First-principles data

Within DFT (PBEsol), AlB2-type MgB2 [P6/mmm] (at 20 GPa) is found to have a basal-plane resistivity scaling figure of merit (ρ0λ) of 7.856 10⁻¹⁶ Ω m² and a bulk resistivity × MFP, c direction of 8.853 10⁻¹⁶ Ω m².
Within r2SCAN meta-GGA, HfWSi [I4mm, tetragonal] is found to have a basal-plane resistivity scaling figure of merit (ρ0λ) of 20.40 10⁻¹⁶ Ω m² and a bulk resistivity × MFP, c direction of 22.47 10⁻¹⁶ Ω m².
Within optB88-vdW, fcc iridium (biaxially strained by -3% in the (001) plane) is found to have a basal-plane resistivity scaling figure of merit (ρ0λ) of 3.804 10⁻¹⁶ Ω m², a bulk resistivity × MFP, c direction of 3.257 10⁻¹⁶ Ω m², an energy difference ΔE with respect to the unstrained lattice of 52.55 meV per atom and an average of the two in-plane principal stresses (tension taken as positive) of -20.37 GPa.
Within PW91, Ag (metallic silver) [Fm-3m, cubic] (biaxially strained by -3% in the (001) plane) is found to have a basal-plane resistivity scaling figure of merit (ρ0λ) of 8.302 10⁻¹⁶ Ω m² and a bulk resistivity × MFP, c direction of 8.182 10⁻¹⁶ Ω m².